Calculated properties

## dmap adsorbed on Al/Ni-terminated NiAl(110) precovered with 5.3 Al(CH3) per nm², 0.94 nm² cell, dmap: 1-dimethylamino-2-propoxide
rev-vdW-DF2 results
remark: an adsorbed state may be short-lived
total net Bader charge summed over the adsorbate atoms: -0.89 e
ΔWF on adsorption: -0.42 eV
highest harmonic wavenumber of the adsorbate: 3037 cm⁻¹

## H/4H-SiC(000-1) at a coverage of one H on every surface C site, etch step (*Si)3CH + HCl(g) → (*Si)3CCl + H2(g) (HCl replacing H), simulation box with 0.98 nm² in-plane area
rev-vdW-DF2//r²SCAN+rVV10 results
remark: not checked against measurements; on the hexagonally stacked one of this polytype's two terraces
energy of adsorption before reaction (negative = favourable): -0.17 eV
ΣE(isolated products) − ΣE(isolated reactants): 0.55 eV
ΔE (separated reactants → adsorbed products): 0.49 eV
energy required to desorb the volatile reaction product: 0.05 eV